Simulation summary

the reaction SiF2(NHSiH3)2 + H3PO4 → SiH3(NH2) + SiF2(NHSiH3)(OP(O)(OH)2) in water (undissociated solutes at 1 mol L⁻¹ in pure water, no explicit solvent molecules) was studied in PBE0-D3(BJ)/SMD//B3LYP-D4 (remark: checked against only a few measurements), where its Gibbs energy of reaction at 25 °C equals -15.4 kJ/mol.

the aqueous equilibrium [In(C10H12N2O8)(H2O)2]⁻ ⇌ [In(C10H12N2O8)(OH)]²⁻ + H2O + H⁺ (ligand, in any protonation state: ethylenediaminetetraacetate) was studied in PBE0-D3(BJ)/SMD//B3LYP-D4 with 12 explicit outer waters (remark: the same calculation in ωB97M-V/SMD missed its lab check; the method's mean absolute error on like measurements is 2.2 log units), where its pKa at 25 °C equals 3.6.